First-principles data

[r²SCAN] single Ta adatom per surface supercell on Al-terminated θ-phase CuAl2(110), cut with its top layer 1.35 Å above the next (Al) layer, termination variant 1, 163 Å² surface cell: mean length of the Al–Ta bonds joining the added atoms to the substrate = 2.77 Å, mean length of the Cu–Ta bonds joining the added atoms to the substrate = 3.30 Å
[r²SCAN] Al-terminated CsCl-type NiAl(100) under a thin melt-quenched Ta layer, 26 atoms/nm² layer, averaged over 2 samples, 131 Å² surface cell (remark: a learned potential made the layer): mean length of the Al–Ta bonds joining the added atoms to the substrate = 2.90 Å
[r²SCAN] CsCl-type IrAl(110) under a thin melt-quenched TaN layer, layer of 43 atoms per nm², mean of 2 samples, 101 Å² surface cell (remark: a learned potential made the layer): mean length of the Al–Ta bonds joining the added atoms to the substrate = 2.92 Å, mean length of the Ir–Ta bonds joining the added atoms to the substrate = 2.88 Å
[r²SCAN] fcc Al(111) with a thin Ta capping layer prepared by melt-quenching, 29 atoms/nm² layer, averaged over 2 samples, 111 Å² surface cell (remark: a learned potential made the layer): mean length of the Al–Ta bonds joining the added atoms to the substrate = 2.87 Å
[r²SCAN] Al-terminated θ-CuAl2(110) under a thin melt-quenched Ta layer, layer of 26 atoms per nm², mean of 2 samples, cut with its top layer 1.35 Å above the next (Al) layer, termination variant 1, 163 Å² surface cell (remark: a learned potential made the layer): mean length of the Al–Ta bonds joining the added atoms to the substrate = 2.84 Å, mean length of the Cu–Ta bonds joining the added atoms to the substrate = 3.08 Å